DFT results

When Cl in the Σ11 (113) symmetric grain boundary with a [1-10] tilt axis in bcc Mo (interstitial, 1.01 solute atoms/nm²) is calculated with DFT (r2SCAN), the d_min(Cl-Mo) is 2.33 Å, the Cl solute Bader net charge is -0.90 e and the extra boundary-normal displacement of the grains compared with the clean boundary (positive = expansion) is 0.10 Å.